HSEsol run on Ru2Ir3Zn (space group P4/mmm) finished: calculated E_gap = 0.0 eV
DFT-PBEsol run on BaOsF6 (space group R-3m), barium-site yttrium (YBa), 1 in 4 finished: total spin magnetic moment of the cell = 7 Bohr magnetons, largest single-site spin moment (m_max) = 1.073 Bohr magnetons
PET-OMat-S (machine-learned potential) run on Ni6CoCu2In6 (space group R-3) finished: average volume per atom = 16 Å^3/atom
DFT-r2SCAN run on LaRhGa3 (space group I4mm) finished: a-axis lattice constant = 4.336 Å, unit-cell edge length c = 10.51 Å, crystal density = 7.579 g/cm^3, mean NN distance = 2.616 Å, separation of the closest pair of atoms = 2.444 Å
DFT-r2SCAN run on AgNiO2 (silver nickelate) (space group C2/m), (100) surface plane, 10.4 Å film finished: net magnetic moment μ = 0.3 μB per atom
HISS run on Ta2SnSe4 (space group Imm2), (100) surface, 8.5 Å film finished: density of states within about 0.2 eV of the Fermi energy = 0.316 states/eV per atom
r²SCAN+D3(BJ) run on Ag4Cu3 (space group R3m), neutral native silver interstitial (Ag_i), 28-atom cell finished: density of states within about 0.4 eV of the Fermi energy = 0.269 states/eV per atom
DFT-PBEsol run on ZrNi2Ge3 (space group I4/mmm) (remark: without LO-TO splitting) finished: top zone-centre optical mode = 337 cm⁻¹